Calculated properties

transition-state theory on rev-vdW-DF2//r²SCAN+rVV10 gives the reaction SiH3CH3(g) → SiH2CH3* + H* (dissociative adsorption; SiH2CH3 goes to the Ge atom and H to the Sn atom) at the two atoms of one dimer (bare Ge and bare Sn) on H/Ge(001)-(2×1), H-covered everywhere but the reaction site (in-plane supercell area 2.56 nm²) (remark: r2SCAN+rVV10 missed its lab check on barriers) a log10 of the rate of crossing the barrier in s⁻¹ (from the gas at 1 Torr, per free site, 300 °C) of -4.0, a log10 of the rate of crossing the barrier in s⁻¹ (from the gas at 1 Torr, per free site, 400 °C) of -3.1, a log10 of the rate of crossing the barrier in s⁻¹ (from the gas at 1 Torr, per free site, 500 °C) of -2.4, a log10 of the rate constant of crossing the barrier in s⁻¹ (from the adsorbed state, 300 °C) of 3.4, a log10 of the rate constant of crossing the barrier in s⁻¹ (from the adsorbed state, 400 °C) of 4.7 and a log10 of the rate constant of crossing the barrier in s⁻¹ (from the adsorbed state, 500 °C) of 5.7.

rev-vdW-DF2 predicts that the band of the C-H stretch of CH bonded to three C (the lower in wavenumber of 2 such; one mode per cell) at the reacting site after the step C-H* + Hf(NMe2)4 → C-Hf(NMe2)3* + HNMe2 on H-terminated diamond(111) (one H per surface C atom) (0.9 nm² per periodic cell) (remark: the product may have lower forms) has a mean length of the stretching bonds of 1.121 Å.

r²SCAN on HSE06 geometries gives the Ga_Al–V_Al complex in sapphire (alumina) (charge -2, spin 1/2, about C1 symmetry, nucleus: Al with 6 O at 1.83 to 1.96 Å, 1.86 Å from the atom with the most spin) (remark: the isotropic part lacks core polarization) an isotropic ²⁷Al hyperfine coupling a of -23.4 MHz and an axial ²⁷Al hyperfine coupling b (A∥ = a + 2b) of 1.05 MHz.

r²SCAN predicts that one impact of a neutral 25 eV Cl atom on fluorine-terminated silicon (100) in the 2×1 reconstruction (one F at each end of every dimer) (perpendicular incidence, path 1.31 Å from one Si lying 2.5 Å below the top and 0.63 Å from a second Si lying 3.9 Å below the top, slab temperature 0 K, at the time of largest force on the projectile) (remark: not checked against measurements; one trajectory, not a mean) has a potential energy (relative to the slab at rest and the projectile far away) of 10.99 eV.

PBE0-D3(BJ)/SMD//B3LYP-D4 gives aqueous Ge-H bond oxidation with AcOOH as the oxidant in the Ge(GeH3)(SiH3)2-H cluster used to model SiGe (oxidation by a one-step mechanism, 1 mol dm⁻³ etchant, 3 explicit water molecules added) (remark: this method missed its lab check) a Gibbs energy of the reactant complex relative to the separated reactants (25 °C) of 19.3 kJ/mol, a Gibbs energy of the transition state relative to the separated reactants (Ge-O forms, H-O forms, Ge-H breaks and O-O breaks, 25 °C) of 90.7 kJ/mol and a Gibbs energy of the product complex relative to the separated reactants (25 °C) of -331.4 kJ/mol.

r²SCAN+rVV10 gives a shorted capacitor of polar (Pca21) Hf0.5Zr0.5O2 (001) between W(110) electrodes (8 cation planes thick, ordered alloy, bcc W strained to fit the film, abrupt single-domain model, polarization counted from cubic fluorite, polarized from bottom to top, with one added O atom between cation planes 6 and 7 from the bottom, one per 79 Å², neutral cell, planes counted from the interface that the polarization points away from) (remark: not checked against measurements; the added atom left the layer that it was put in) a density of states at the Fermi level in cation plane 1 of 0.098 per eV per cation, a density of states at the Fermi level in cation plane 2 of 0.0046 per eV per cation, a density of states at the Fermi level in cation plane 3 of 0.00024 per eV per cation, a density of states at the Fermi level in cation plane 4 of 1.8e-05 per eV per cation, a density of states at the Fermi level in cation plane 5 of 4.6e-05 per eV per cation and a density of states at the Fermi level in cation plane 6 of 0.00057 per eV per cation.

PBEsol + Kubo-Greenwood gives a-Ru60Mo15N25 (melt-quenched, static structure) (remark: the same calculation in r2SCAN missed its lab check on glasses; a learned potential made the glass) a residual resistivity of 132 μΩ cm.

GGA-PBEsol gives iron in Im-3m ([110] tensile deformation with full transverse and shear relaxation) a Young's modulus (at small strain) of 291 GPa.

TASK gives interstitial O near the interface of non-crystalline Al2O3 on β-Ga2O3(-201) (4.2 Å into the β-Ga2O3 from interface 1, bonded to 2 O at charge +2, bonded to 3 Ga at charge -2) (remark: one site in one model; shallow levels aren't counted; its depth differs with its charge) a stable charge with the Fermi level at the VBM of β-Ga2O3 of 1 e and a stable charge with the Fermi level at the CBM of β-Ga2O3 of -2 e.

RPBE//rev-vdW-DF2 predicts that SiHI2 adsorbed on Ni/Si-terminated NiSi(111) precovered with 1.9 Me-amd per nm² (1.54 nm² cell, Me-amd: N,N'-dimethylacetamidinate) (remark: the same calculation in rev-vdW-DF2 missed its lab check on clean surfaces; the layer rearranges into a higher form than its reference, and a lower one may exist; the search may have missed a lower arrangement of the layer) has a formation energy (against HI(g), SiH4(g) and H2(g)) of -1.76 eV.

ωB97M-V//r²SCAN+rVV10 gives the reaction PH2* + H* → PH* + H2(g) (elimination from an adsorbed fragment; the group's H leaves with the other site's H, and its P atom bonds to that site) at two bonded surface atoms (Ga-PH2 and As-H) on otherwise clean GaAs(110) (1.35 nm² cell) (remark: not checked against measurements) a reaction energy (to the separated products) of 0.93 eV, a reaction energy (to the adsorbed products, before desorption) of 0.84 eV and a desorption energy of the gaseous product of 0.09 eV.

binary-encounter-Bethe (BEB) theory on G0W0 levels//ωB97X-D3(BJ) gives gaseous EtCOOH (name: propionic acid) (remark: this method missed its lab check) a peak total electron-impact ionization cross section of 10.8 Å².